## RuCuSn in P4/nmm
DFT (PBEsol) results
formation energy per atom: 0.15 eV/atom